Computed values

Q: What does PBEsol ΔSCF on HSE06 geometries give for an O atom (bonded to 1 H at 1.00 Å, 2 Hf at 2.12 to 2.56 Å and 1 Zn at 2.17 Å; bonded to the added H; 1.0 Å into the amorphous HfO2 from the interface) at Al on In's site with added H (charge +1; 0.6 Å into the amorphous In3GaZn2O8 from the interface) in a stack of amorphous HfO2 on amorphous In3GaZn2O8 (remark: atoms' shifts narrowly missed their lab check; one small model of the interface)?
A: The core-level O 1s binding-energy shift (relative to the same atom without the defect) is 1.57 eV, the initial-state part of the O 1s shift (relative to the same atom without the defect) is 1.00 eV and the final-state (screening) part of the O 1s shift (relative to the same atom without the defect) is 0.57 eV.

Q: What does TASK on r2SCAN geometries give for bulk ZnTe (F-43m) in which As substitutes for 6.25% of the Te (N_As = 1.1×10²¹ cm⁻³) (periodic array of neutral dopants, at the undoped r2SCAN+rVV10 lattice, no spin-orbit coupling) (remark: not checked against measurements)?
A: The Fermi level below the valence band edge (undoped host with as many holes in jellium) is 0.257 eV.

Q: What does rev-vdW-DF2//r2SCAN+rVV10 give for the etch step *TaF3 + *F → TaF4(g) (the Ta is an adatom, and takes F from the terrace) on Ta(110) bearing 0.8 terrace F per nm² (1.23 nm² cell) (remark: not checked against measurements; its electronic state is in doubt; the open-shell product is less sure)?
A: The reaction energy (to the separated products) is 3.11 eV.

Q: What does DD-RSH-CAM give for a Cu-for-Ga substitution in cubic GaAl₃P₄ (P-43m) (an ordered alloy) (remark: this method missed its lab check on levels)?
A: The emission width at 300 K (hole capture at charge -2) is 0.25 eV.

Q: What does DD-r2SCAN give for a Ca-for-Sn substitution in tetragonal rutile SnO₂ (in its lowest form at each charge) (remark: not checked against measurements)?
A: The relaxation volume (charge 0) is 12.6 Å³.

Q: What does PBE0-D3(BJ) on r2SCAN+rVV10 geometries give for the reaction Ti-O + H2 → Ti-H + H-O of one molecule with one Ti-O bond in SrTiO₃ with an amorphous structure (at one 1.74 Å bond picked as typical, with the attacked Ti bonded to 5 O, and the leaving O to 1 Ti and 3 Sr at angles of 111°, 127° and 142° to the bond) (remark: barely checked against measurements; a learned potential made the glass; other bonds change too; probably about 0.2 eV too low, to judge by coupled cluster on molecules; the search is unsure in glasses with a metal; reducing the cations instead may be far more favourable; the attacked bond doesn't fully break)?
A: The transition-state energy (relative to the free gas and the empty glass) is 1.55 eV.

Q: What does DD-PBE0 on HSE06 geometries give for a substitutional Zn dopant in cubic diamond (C) (charge +1, spin 3/2, about Td symmetry) (remark: such values missed their lab check; not corrected for spin contamination; values under 150 MHz may be the supercell's)?
A: The zero-field splitting D (spin-spin part only) is 0.00 MHz and the size of the zero-field splitting E (spin-spin part only) is 0.00 MHz.

Q: What does r²SCAN give for Be impurity in hexagonal WC (P-6m2) (rich limits set by the pure elements or spontaneous vacancies, ignoring other compounds) (remark: this method missed its lab check)?
A: The equilibrium activation energy of diffusion by C vacancies, from its most stable site (W-rich) is 7.80 eV and the equilibrium activation energy of diffusion by C vacancies, from its most stable site (C-rich) is 8.72 eV.

Task: estimate the PBEsol ΔSCF on r2SCAN+rVV10 geometries result for a surface N atom (bonded to 2 Si, and to Ga of the adsorbate; level with the adsorbate-free surface's top heavy atom; one of 2 alike) beside reacted GaMe3 (split into CH3Ga (on N) and 2 × CH3 (on Si)) on beta-Si₃N₄ (10-10) (clean surface) (coverage 0.76 per nm²) (remark: its lab check passed, but had no case like this; other products may be lower).
Answer: core-level N 1s binding energy (from the vacuum level of the adsorbate-free surface, calibrated to one measured line) 402.87 eV and core-level N 1s binding-energy shift (relative to the substrate's own line) -0.79 eV

Task: estimate the r²SCAN result for diffusion of Zr within the plane of the Σ3 (112)/[1-10] symmetric tilt GB of FCC Cu (remark: this method missed its lab check).
Answer: activation energy including any defect formation (along [1-10]) 1.12 eV, activation energy including any defect formation (along [11-1]) 1.75 eV, activation energy in the easiest direction minus the bulk's -0.43 eV and activation energy in the easiest direction minus the bulk's, plus the segregation energy -1.14 eV

Task: estimate the PBE0-D3(BJ)/SMD//B3LYP-D4 result for HF attack on a ScF₂(H₂O)-NHSc(OH)₂(H₂O) cluster representing ScN with Sc–N bond rupture in aqueous medium (3 further explicit waters, etchant at 1 mol/L, a path on which the metal first binds the new group) (remark: this method missed its lab check; includes the metal's uptake of water; the metal may hold too few waters; forms with a further bridge, which can be much lower, were left out).
Answer: Gibbs energy of the reactant complex relative to the separated reactants (25 °C) -79.0 kJ/mol, Gibbs energy of the first transition state relative to the separated reactants (Sc-F forms, 25 °C) -55.1 kJ/mol, Gibbs energy of the intermediate relative to the separated reactants (with the bond whole and a new group other than water on the metal, 25 °C) -103.6 kJ/mol, Gibbs energy of the second transition state relative to the separated reactants (Sc-N breaks and H transfer, 25 °C) -59.7 kJ/mol and Gibbs energy of the product complex relative to the separated reactants (25 °C) -166.0 kJ/mol

Task: estimate the HSE result for a near-interface V_As in a pseudomorphic In₀.₅Al₀.₅As/In₀.₅Ga₀.₅As(001) heterostructure (3.7 Å into the In0.5Ga0.5As from interface 1, at a site bonded to 2 Ga + 2 In) (remark: one site in one model).
Answer: net spin moment (charge state 0) 1 μB, shortest distance across the vacancy, In-In (charge state 0) 3.01 Å and largest Hirshfeld spin of one atom, on Ga (charge state 0) 0.34 μB